Computed values

At the r²SCAN level, orthorhombic La3Ni4Ge4 (Immm) shows an electrons per atom (filled shells, La 5d) of 2.2, a band centre from the Fermi level (filled shells, La 5d) of -2.46 eV, an electrons per atom (filled shells, La 4f) of 0.2, a band centre from the Fermi level (filled shells, La 4f) of -1.60 eV, an electrons per atom (filled shells, Ni 3d) of 8.9 and a band centre from the Fermi level (filled shells, Ni 3d) of -1.78 eV. At the r²SCAN level, tetragonal La2PdZn4Ge3 (P-4m2) shows an electrons per atom (filled shells, La 5d) of 2.4, a band centre from the Fermi level (filled shells, La 5d) of -2.69 eV, an electrons per atom (filled shells, La 4f) of 0.2, a band centre from the Fermi level (filled shells, La 4f) of -1.89 eV, an electrons per atom (filled shells, Pd 4d) of 9.4 and a band centre from the Fermi level (filled shells, Pd 4d) of -3.00 eV.